Simulation summary

Q: What does r2SCAN with HSE06 band edges give for interstitial As in Ba3As2P4O16 (C2/c) (in the growth that favours it most) (remark: further charges may be stable)?
A: The formation energy with Fermi level at valence band top (charge -3) is 14.19 eV.

Task: estimate the r2SCAN+rVV10 result for orthorhombic ordered GeTe0.8S0.2 (Imm2).
Answer: volume 25.8 Å³/atom